Simulation summary

Q: What does r²SCAN give for La₃MoO₆ (#12)?
A: The mean atomic volume is 17.0 Å^3/atom.

Q: What does r²SCAN+U give for KTlRhMo2O3(PO4)3 (P21/m)?
A: The mean atomic volume is 13.5 Å^3/atom.

Q: What does r²SCAN give for SrTcO₃ (#12)?
A: The mean atomic volume is 15.0 Å^3/atom.

Q: What does r²SCAN give for NaTh₂AgSb₂O₂ (#115)?
A: The mean atomic volume is 21.3 Å^3/atom.

Task: estimate the r²SCAN result for TaNb2C3 (P63/mmc).
Answer: mean atomic volume 11.2 Å^3/atom

Task: estimate the r²SCAN+rVV10 result for BiRhRuO₆ (#31).
Answer: mean atomic volume 11.8 Å^3/atom

Q: What does r²SCAN+rVV10 give for TiRuTeO₇ (#5)?
A: The mean atomic volume is 10.8 Å^3/atom.

Q: What does r²SCAN+rVV10 give for Ti₂TaNb₇Te₁₆ (#187)?
A: The mean atomic volume is 25.6 Å^3/atom.